Computed values

YPtZn (#62) by DFT (r2SCAN) → wavelength of the dip in reflectivity 410 nm, reflectance at the dip minimum 42 %
C$_{13}$H$_{13}$N$_3$O$_4$ (#7) by r²SCAN+rVV10 → ΔE(VB1–VB2) 0.00 eV